| crystal | symmetry | case | method | remark | result | measured |
|---|---|---|---|---|---|---|
| ZrSiO<sub>4</sub> | I4<sub>1</sub>/amd | point defect Cr<sub>Si</sub>, 1 out of 8 | DD-r2SCANH | - | computed widest gap near the Fermi level 5.009 eV; computed gap between filled and empty levels 5.009 eV; net spin moment of the cell 2 μB; largest spin moment on one atom 1.646 μB | undoped ZrSiO4 (body-centred tetragonal, I41/amd): band gap = 6.5 eV (approximate) |
| Sc<sub>4</sub>Ag<sub>2</sub>CuAl | R-3m | point defect V<sub>Sc</sub><sup>0</sup> (8-fold site), pure-element reservoirs, 32-atom supercell | r²SCAN | - | formation energy 2.12 eV | - |
| In<sub>6</sub>GaSb<sub>7</sub> | P1 | point defect Li<sub>i</sub><sup>0</sup>, pure-element reservoirs, 28-atom supercell | optB88-vdW | doubtful: it includes the strain energy of another functional's geometry | formation energy -0.30 eV | - |
| Pt<sub>4</sub>GaSn | P4/mmm | - | MACE-MPA-0 (machine-learned potential) | - | lowest optical phonon at the zone centre (negative if imaginary) 67.56 cm⁻¹ | - |
| Ba<sub>6</sub>NiCu | P-31c | (11-20) surface, t<sub>film</sub> = 7.6 Å | r²SCAN | - | mean distance to the nearest neighbour 3.019 Å; distance between the film's outermost nuclei 6.970 Å; shortest distance between two atoms 2.773 Å | - |
| EuCuGa<sub>2</sub> | Cmcm | - | GGA-PBEsol | - | density of states within about 0.4 eV of the Fermi level 1.798 states/eV per atom; spin polarisation near the Fermi level 77.71 %; shear modulus (Hill average) 32.04 GPa; Young's modulus (Hill average) 82.63 GPa; highest zone-centre vibration of the computed cell 219.5 cm⁻¹; largest spin moment on one atom 6.735 μB | - |
| ZrCu<sub>6</sub>Ga<sub>6</sub> | Immm | - | r²SCAN | - | formation energy -0.27 eV/atom | - |
| W<sub>4</sub>MnCr<sub>7</sub>Ge<sub>2</sub>Si<sub>2</sub> | Fmm2 | - | r²SCAN | - | net magnetic moment 0.55 μB/atom | - |
| zircon-type NdVO<sub>4</sub> | - | point defect P<sub>V</sub>, 1 out of 6 | GGA-PBEsol | - | lattice constant a 7.261 Å; lattice constant c 6.328 Å; mean distance from the doped site to its 4 nearest neighbours 1.558 Å; change in volume per atom -1.155 % | - |
| Sc<sub>4</sub>Au<sub>3</sub>Ge | R-3m | point defect V<sub>Sc</sub><sup>0</sup> (14-fold site), pure-element reservoirs, 32-atom supercell | PET-OMat-S (machine-learned potential) | - | formation energy 1.59 eV | - |
| Ir<sub>7</sub>Rh<sub>3</sub> | C2/m | - | MACE-MPA-0 (machine-learned potential) | - | bulk modulus 398 GPa | - |
| Ba<sub>2</sub>Au<sub>4</sub>Zn<sub>3</sub>Ga | P-4m2 | point defect V<sub>Zn</sub><sup>0</sup> (5-fold site), simulation box of 30 atoms | r²SCAN | - | density of states within about 0.4 eV of the Fermi level 0.420 states/eV per atom | - |
| Y3Au2Al3 | P31m | Cd substituting for Au, 1 in 6 | HSE12s | - | density of states within about 0.4 eV of the Fermi level 0.549 states/eV per atom | - |
| PtNi6Ge | P-6m2 | - | r²SCAN | - | density of states within about 0.4 eV of the Fermi level 1.063 states/eV per atom; spin polarisation near the Fermi level -56.59 %; largest spin moment on one atom 0.602 μB | - |
| In<sub>2</sub>AsSb | I-42d | (110) surface, t<sub>film</sub> = 13.4 Å | r²SCAN | - | electron affinity 4.09 eV | - |
| Zr<sub>2</sub>Ti<sub>2</sub>GeSi | P4mm | point defect Ti<sub>Zr</sub><sup>0</sup> (next to 1 Ge and 4 Si), pure-element reservoirs, 24-atom supercell | vdW-DF-cx | doubtful: it includes the strain energy of another functional's geometry | formation energy 0.71 eV | - |